{"compound": "trigonal LiTl3Co2Cl8", "space_group": "P-3m1", "method": "r2SCAN+U+rVV10", "hole mass (in the ab plane) [m_e]": 7.3, "hole mass (along c) [m_e]": 29}
{"compound": "Sr2GdSbO6", "space_group": "P21/c", "method": "DFT-r2SCAN", "Curie Weiss temperature [K]": -0.79}
{"compound": "tetragonal BaYMn2S5", "space_group": "P4/mmm", "method": "DFT-r2SCAN", "largest spin moment within a sphere [μB]": 3.83}
{"compound": "ScMnPdPt", "space_group": "F-43m", "method": "DFT-r2SCAN", "plasma frequency [eV]": 6.05, "rms Fermi velocity [×10⁵ m/s]": 6.63, "resistivity times mean free path [×10⁻¹⁶ Ω m²]": 9.39, "spin polarisation of current [%]": -1}